Computed values

Formula	Space group	Theory	Contrast of the reflectance between polarisations at 1064 nm [points]
La₂BiTe	I4₁/amd, tetragonal	r2SCAN+rVV10	3